Computed values

At the LAK on r2SCAN geometries level, an In atom (bonded to 5 O; 2.67 Å from the defect) at an O vacancy (charge 0; the missing O was bonded to 2 In and 1 Ga; nearest metals Ga at 1.7 Å, In at 1.9 Å, In at 2.7 Å, In at 3.5 Å and In at 3.6 Å) in amorphous InGaZnO4 (a-InGaZnO4) (remark: such values missed their lab check, which had only other elements; a learned potential made the glass) shows a ¹¹⁵In quadrupolar coupling constant C_Q of -296 MHz.